Simulation summary

When a neutral O interstitial in In4Al3P7 (R3m) (42-atom cell, from the pure elements) is calculated with DFT (PBEsol), the defect formation energy is -2.32 eV.

When Cd incorporated on the Ga sublattice in MgGa2SiN4 (I-42m, no. 121) (on 1 of 10 sublattice sites) is calculated with DFT-LDA (remark: doubtful: it includes the strain energy of another functional's geometry), the substitution energy is 3.89 eV.

When Fe incorporated on the Co sublattice (site 4 of 4) in IrCo (R3m, no. 160) (25% Fe doping) is calculated with DFT-LDA (remark: not the ground state), the density of states within about 0.4 eV of the Fermi level is 1.323 states/eV per atom, the spin polarisation near the Fermi level is -10.21 %, the net spin moment of the cell is 6.278 μB and the largest spin moment on one atom is 1.951 μB.

When Pd incorporated on the Ta sublattice in orthorhombic lanthanum tantalate (25% Pd doping) is calculated with DFT (PBEsol) (remark: doubtful: the cells may be in different spin or electronic states, so their differences needn't come from the stated change), the largest spin moment on one atom is 0.292 μB.